{"formula": "heavily doped InAs (F-43m) with 3.12% substitution of As by P ([P] = 5.6×10²⁰ cm⁻³)", "case": "periodic doping, neutral charge state, lattice vectors held at pristine r2SCAN+rVV10 values, SOC off", "xc": "TASK on r2SCAN geometries", "remark": "not checked against measurements", "valence-band shift ΔE_v relative to the undoped crystal, aligned at the host cores [eV]": -0.012, "spectral weight P_Km(k) of the valence band edge state [%]": 100, "P contribution to the valence band maximum [%]": 1.9, "host-core-aligned shift of the conduction band minimum (CBM) with doping [eV]": 0.003, "retained spectral weight at the conduction band minimum (CBM) [%]": 100, "P character of the CBM [%]": 1.7}
{"formula": "heavily doped AlAs (F-43m) with 3.12% substitution of Al by Zn ([Zn] = 6.8×10²⁰ cm⁻³)", "case": "periodic neutral impurities, r2SCAN lattice of the undoped host, spin-orbit coupling neglected", "xc": "TASK on r2SCAN geometries", "remark": "not checked against measurements", "valence-band shift ΔE_v relative to the undoped crystal, aligned at the host cores [eV]": 0.123, "spectral weight P_Km(k) of the valence band edge state [%]": 92, "Zn contribution to the valence band maximum [%]": 3.5, "host-core-aligned shift of the conduction band minimum (CBM) with doping [eV]": 0.069, "retained spectral weight at the conduction band minimum (CBM) [%]": 99, "Zn character of the CBM [%]": 1.2}
{"formula": "P-4m2 Si3Ge with 3.8×10²⁰ C atoms/cm³ occupying 1.04% of the Si positions", "case": "ordered alloy, periodic charge-neutral dopants, site bordering 4 Si, lattice of the undoped alloy from r2SCAN, site point group -42m, no spin-orbit coupling", "xc": "LAK on r2SCAN geometries", "remark": "not checked against measurements; another form is close in energy, and other methods may prefer it", "valence-band shift ΔE_v relative to the undoped crystal, aligned at the host cores [eV]": 0.002, "spectral weight P_Km(k) of the valence band edge state [%]": 98, "C contribution to the valence band maximum [%]": 0.6, "host-core-aligned shift of the conduction band minimum (CBM) with doping [eV]": -0.018, "retained spectral weight at the conduction band minimum (CBM) [%]": 98, "C character of the CBM [%]": 0.0}
{"formula": "Cl_O-doped Zn2SnO4 (P4122) at 6.25% site fraction, 3.1×10²¹ Cl/cm³", "case": "periodic array of neutral dopants, site beside 3 Zn and 1 Sn, at the undoped r2SCAN lattice, no spin-orbit coupling", "xc": "r2SCAN meta-GGA", "remark": "not checked against measurements", "valence-band shift ΔE_v relative to the undoped crystal, aligned at the host cores [eV]": -0.092, "spectral weight P_Km(k) of the valence band edge state [%]": 85, "Cl contribution to the valence band maximum [%]": 1.4, "host-core-aligned shift of the conduction band minimum (CBM) with doping [eV]": -0.045, "retained spectral weight at the conduction band minimum (CBM) [%]": 95, "Cl character of the CBM [%]": 2.7}
{"formula": "AlAs (F-43m) with Ge on 6.25% of the As sites (1.4×10²¹ cm⁻³)", "case": "periodic array of neutral dopants, at the undoped r2SCAN lattice, no spin-orbit coupling", "xc": "TASK on r2SCAN geometries", "remark": "not checked against measurements", "valence-band shift ΔE_v relative to the undoped crystal, aligned at the host cores [eV]": 0.323, "spectral weight P_Km(k) of the valence band edge state [%]": 80, "Ge contribution to the valence band maximum [%]": 20, "host-core-aligned shift of the conduction band minimum (CBM) with doping [eV]": 0.078, "retained spectral weight at the conduction band minimum (CBM) [%]": 99, "Ge character of the CBM [%]": 2.5}
{"formula": "heavily doped ZnSe (F-43m) with 1.56% substitution of Se by N ([N] = 3.4×10²⁰ cm⁻³)", "case": "periodic neutral impurities, r2SCAN lattice of the undoped host, spin-orbit coupling neglected", "xc": "r2SCAN meta-GGA", "remark": "not checked against measurements", "valence-band shift ΔE_v relative to the undoped crystal, aligned at the host cores [eV]": 0.015, "spectral weight P_Km(k) of the valence band edge state [%]": 97, "N contribution to the valence band maximum [%]": 1.9, "host-core-aligned shift of the conduction band minimum (CBM) with doping [eV]": -0.060, "retained spectral weight at the conduction band minimum (CBM) [%]": 97, "N character of the CBM [%]": 1.5}
{"formula": "heavily doped GaSb (F-43m) with 1.56% substitution of Sb by C ([C] = 2.7×10²⁰ cm⁻³)", "case": "periodic doping, neutral charge state, lattice vectors held at pristine r2SCAN+rVV10 values, SOC off", "xc": "TASK on r2SCAN geometries", "remark": "not checked against measurements", "valence-band shift ΔE_v relative to the undoped crystal, aligned at the host cores [eV]": 0.002, "spectral weight P_Km(k) of the valence band edge state [%]": 98, "C contribution to the valence band maximum [%]": 0.6, "host-core-aligned shift of the conduction band minimum (CBM) with doping [eV]": -0.117, "retained spectral weight at the conduction band minimum (CBM) [%]": 92, "C character of the CBM [%]": 2.5}
{"formula": "Ti-doped 2H-MoS2 (P63/mmc) with 2% of Mo sites substituted (3.7×10²⁰ cm⁻³)", "case": "layered crystal in bulk form, neutral dopant superlattice, r2SCAN+rVV10 cell parameters of the undoped host, SOC excluded", "xc": "LAK on r2SCAN+rVV10 geometries", "remark": "not checked against measurements; its carriers just fill a band of the ordered array, and might be free in a random alloy", "valence-band shift ΔE_v relative to the undoped crystal, aligned at the host cores [eV]": 0.106, "spectral weight P_Km(k) of the valence band edge state [%]": 86, "Ti contribution to the valence band maximum [%]": 3.9, "host-core-aligned shift of the conduction band minimum (CBM) with doping [eV]": 0.028, "retained spectral weight at the conduction band minimum (CBM) [%]": 97, "Ti character of the CBM [%]": 0.2}
{"formula": "bulk Ge (Fd-3m) containing Be_Ge defects at a site fraction of 1.56% (6.8×10²⁰ cm⁻³)", "case": "periodic arrangement of neutral dopant atoms, undoped bulk r2SCAN cell dimensions, without spin-orbit coupling, E_CBM evaluated at L", "xc": "LAK on r2SCAN geometries", "remark": "not checked against measurements", "valence-band shift ΔE_v relative to the undoped crystal, aligned at the host cores [eV]": 0.151, "spectral weight P_Km(k) of the valence band edge state [%]": 97, "Be contribution to the valence band maximum [%]": 2.0, "host-core-aligned shift of the conduction band minimum (CBM) with doping [eV]": 0.092, "retained spectral weight at the conduction band minimum (CBM) [%]": 97, "Be character of the CBM [%]": 0.4}
{"formula": "heavily doped ZnSe (F-43m) with 1.56% substitution of Se by I ([I] = 3.4×10²⁰ cm⁻³)", "case": "periodic neutral impurities, r2SCAN lattice of the undoped host, spin-orbit coupling neglected", "xc": "LAK on r2SCAN geometries", "remark": "not checked against measurements", "valence-band shift ΔE_v relative to the undoped crystal, aligned at the host cores [eV]": -0.020, "spectral weight P_Km(k) of the valence band edge state [%]": 98, "I contribution to the valence band maximum [%]": 0.5, "host-core-aligned shift of the conduction band minimum (CBM) with doping [eV]": -0.013, "retained spectral weight at the conduction band minimum (CBM) [%]": 99, "I character of the CBM [%]": 0.5}
{"formula": "F-43m phase of BP with Sn-for-B substitution at 3.12% of the B positions (doping level 1.3×10²¹ cm⁻³)", "case": "periodic neutral impurities, r2SCAN lattice of the undoped host, spin-orbit coupling neglected", "xc": "HSE06 on r2SCAN geometries", "remark": "not checked against measurements", "valence-band shift ΔE_v relative to the undoped crystal, aligned at the host cores [eV]": 0.036, "spectral weight P_Km(k) of the valence band edge state [%]": 94, "Sn contribution to the valence band maximum [%]": 3.6, "host-core-aligned shift of the conduction band minimum (CBM) with doping [eV]": -0.145, "retained spectral weight at the conduction band minimum (CBM) [%]": 95, "Sn character of the CBM [%]": 5.2}
{"formula": "Si3Ge in the P-4m2 structure with 4.17% Pb occupancy of the Si sublattice (1.5×10²¹ cm⁻³)", "case": "ordered alloy host, neutral dopants in a periodic supercell, site with 2 Si and 2 Ge neighbors, lattice fixed at undoped r2SCAN values, C_2v site, without spin-orbit coupling", "xc": "r2SCAN meta-GGA", "remark": "not checked against measurements; another form is close in energy, and other methods may prefer it", "valence-band shift ΔE_v relative to the undoped crystal, aligned at the host cores [eV]": 0.104, "spectral weight P_Km(k) of the valence band edge state [%]": 91, "Pb contribution to the valence band maximum [%]": 7.6, "host-core-aligned shift of the conduction band minimum (CBM) with doping [eV]": 0.019, "retained spectral weight at the conduction band minimum (CBM) [%]": 95, "Pb character of the CBM [%]": 1.8}
{"formula": "Mg-doped cubic BN (F-43m) with 6.25% of the B sites substituted (5.3×10²¹ cm⁻³)", "case": "periodic neutral impurities, r2SCAN lattice of the undoped host, spin-orbit coupling neglected", "xc": "r2SCAN meta-GGA", "remark": "not checked against measurements", "valence-band shift ΔE_v relative to the undoped crystal, aligned at the host cores [eV]": 0.334, "spectral weight P_Km(k) of the valence band edge state [%]": 74, "Mg contribution to the valence band maximum [%]": 2.8, "host-core-aligned shift of the conduction band minimum (CBM) with doping [eV]": 0.062, "retained spectral weight at the conduction band minimum (CBM) [%]": 95, "Mg character of the CBM [%]": 4.6}
{"formula": "Y-substituted GaN (P63mc, Ga-site dopant fraction 1.39%, dopant density 6.1×10²⁰ cm⁻³)", "case": "periodic neutral impurities, r2SCAN lattice of the undoped host, spin-orbit coupling neglected", "xc": "r2SCAN meta-GGA", "remark": "not checked against measurements", "valence-band shift ΔE_v relative to the undoped crystal, aligned at the host cores [eV]": -0.020, "spectral weight P_Km(k) of the valence band edge state [%]": 99, "Y contribution to the valence band maximum [%]": 0.5, "host-core-aligned shift of the conduction band minimum (CBM) with doping [eV]": 0.026, "retained spectral weight at the conduction band minimum (CBM) [%]": 98, "Y character of the CBM [%]": 0.5}
{"formula": "cubic BN (F-43m) with S on 6.25% of the N sites (5.3×10²¹ cm⁻³)", "case": "periodic array of neutral dopants, at the undoped r2SCAN lattice, no spin-orbit coupling", "xc": "LAK on r2SCAN geometries", "remark": "not checked against measurements", "valence-band shift ΔE_v relative to the undoped crystal, aligned at the host cores [eV]": 0.058, "spectral weight P_Km(k) of the valence band edge state [%]": 96, "S contribution to the valence band maximum [%]": 8.4, "host-core-aligned shift of the conduction band minimum (CBM) with doping [eV]": -0.495, "retained spectral weight at the conduction band minimum (CBM) [%]": 98, "S character of the CBM [%]": 13}
{"formula": "Re_Hf-doped HfS2 (P-3m1) at 11.1% site fraction, 1.7×10²¹ Re/cm³", "case": "layered crystal in bulk form, neutral dopant superlattice, r2SCAN+rVV10 cell parameters of the undoped host, SOC excluded", "xc": "HSE06 on r2SCAN+rVV10 geometries", "remark": "not checked against measurements", "valence-band shift ΔE_v relative to the undoped crystal, aligned at the host cores [eV]": 0.001, "spectral weight P_Km(k) of the valence band edge state [%]": 99, "Re contribution to the valence band maximum [%]": 0.3, "exchange splitting of the valence band maximum (minority minus majority spin) [eV]": 0.045, "host-core-aligned shift of the conduction band minimum (CBM) with doping [eV]": 0.002, "retained spectral weight at the conduction band minimum (CBM) [%]": 76}
{"formula": "heavily doped InSb (F-43m) with 3.12% substitution of In by Cd ([Cd] = 4.5×10²⁰ cm⁻³)", "case": "periodic doping, neutral charge state, lattice vectors held at pristine r2SCAN+rVV10 values, SOC off", "xc": "HSE06 on r2SCAN geometries", "remark": "not checked against measurements", "valence-band shift ΔE_v relative to the undoped crystal, aligned at the host cores [eV]": 0.073, "spectral weight P_Km(k) of the valence band edge state [%]": 99, "Cd contribution to the valence band maximum [%]": 1.1, "host-core-aligned shift of the conduction band minimum (CBM) with doping [eV]": 0.065, "retained spectral weight at the conduction band minimum (CBM) [%]": 98, "Cd character of the CBM [%]": 0.9}
{"formula": "BAs (F-43m) with Be on 3.12% of the B sites (1.1×10²¹ cm⁻³)", "case": "periodic array of neutral dopants, at the undoped r2SCAN lattice, no spin-orbit coupling", "xc": "r2SCAN meta-GGA", "remark": "not checked against measurements", "valence-band shift ΔE_v relative to the undoped crystal, aligned at the host cores [eV]": 0.132, "spectral weight P_Km(k) of the valence band edge state [%]": 96, "Be contribution to the valence band maximum [%]": 2.3, "host-core-aligned shift of the conduction band minimum (CBM) with doping [eV]": 0.080, "retained spectral weight at the conduction band minimum (CBM) [%]": 98, "Be character of the CBM [%]": 0.8}
{"formula": "P-4m2 Si3Ge with 7.5×10²⁰ Be atoms/cm³ occupying 2.08% of the Si positions", "case": "ordered alloy host, neutral dopants in a periodic supercell, site with 2 Si and 2 Ge neighbors, lattice fixed at undoped r2SCAN values, C_2v site, without spin-orbit coupling", "xc": "LAK on r2SCAN geometries", "remark": "not checked against measurements; another form is close in energy, and other methods may prefer it", "valence-band shift ΔE_v relative to the undoped crystal, aligned at the host cores [eV]": 0.198, "spectral weight P_Km(k) of the valence band edge state [%]": 94, "Be contribution to the valence band maximum [%]": 3.6, "host-core-aligned shift of the conduction band minimum (CBM) with doping [eV]": 0.099, "retained spectral weight at the conduction band minimum (CBM) [%]": 98, "Be character of the CBM [%]": 0.6}
{"formula": "ZnO (P63mc) with Lu on 1.39% of the Zn sites (5.9×10²⁰ cm⁻³)", "case": "periodic array of neutral dopants, at the undoped r2SCAN lattice, no spin-orbit coupling", "xc": "LAK on r2SCAN geometries", "remark": "not checked against measurements", "valence-band shift ΔE_v relative to the undoped crystal, aligned at the host cores [eV]": -0.019, "spectral weight P_Km(k) of the valence band edge state [%]": 96, "Lu contribution to the valence band maximum [%]": 0.1, "host-core-aligned shift of the conduction band minimum (CBM) with doping [eV]": 0.003, "retained spectral weight at the conduction band minimum (CBM) [%]": 99, "Lu character of the CBM [%]": 1.1}
{"formula": "2H-phase MoSe2 (P63/mmc) with 6.25% substitution of I for Se (dopant density 2.0×10²¹ cm⁻³)", "case": "layered crystal in bulk form, neutral dopant superlattice, r2SCAN+rVV10 cell parameters of the undoped host, SOC excluded", "xc": "HSE06 on r2SCAN+rVV10 geometries", "remark": "not checked against measurements; its carriers are neither clearly free nor bound", "valence-band shift ΔE_v relative to the undoped crystal, aligned at the host cores [eV]": -0.026, "spectral weight P_Km(k) of the valence band edge state [%]": 94, "I contribution to the valence band maximum [%]": 0.4}
{"formula": "AlSb (F-43m) with Sn on 6.25% of the Al sites (1.1×10²¹ cm⁻³)", "case": "periodic array of neutral dopants, at the undoped r2SCAN+rVV10 lattice, no spin-orbit coupling", "xc": "TASK on r2SCAN geometries", "remark": "not checked against measurements", "valence-band shift ΔE_v relative to the undoped crystal, aligned at the host cores [eV]": -0.032, "spectral weight P_Km(k) of the valence band edge state [%]": 98, "Sn contribution to the valence band maximum [%]": 1.8, "exchange splitting of the valence band maximum (minority minus majority spin) [eV]": 0.026}
{"formula": "Zn2SnO4 (P4122) with Zr on 6.25% of the Sn sites (7.7×10²⁰ cm⁻³)", "case": "periodic array of neutral dopants, at the undoped r2SCAN lattice, no spin-orbit coupling", "xc": "r2SCAN meta-GGA", "remark": "not checked against measurements", "valence-band shift ΔE_v relative to the undoped crystal, aligned at the host cores [eV]": -0.005, "spectral weight P_Km(k) of the valence band edge state [%]": 99, "Zr contribution to the valence band maximum [%]": 0.0, "host-core-aligned shift of the conduction band minimum (CBM) with doping [eV]": 0.084, "retained spectral weight at the conduction band minimum (CBM) [%]": 97, "Zr character of the CBM [%]": 0.4}
{"formula": "InGaZnO4 (R3m) with Sn on 4% of the Zn sites (4.9×10²⁰ cm⁻³)", "case": "crystal with Ga and Zn in separate layers, periodic array of neutral dopants, at the undoped r2SCAN lattice, no spin-orbit coupling", "xc": "TASK on r2SCAN geometries", "remark": "not checked against measurements", "valence-band shift ΔE_v relative to the undoped crystal, aligned at the host cores [eV]": -0.040, "spectral weight P_Km(k) of the valence band edge state [%]": 90, "Sn contribution to the valence band maximum [%]": 0.0, "host-core-aligned shift of the conduction band minimum (CBM) with doping [eV]": -0.165, "retained spectral weight at the conduction band minimum (CBM) [%]": 95, "Sn character of the CBM [%]": 3.3}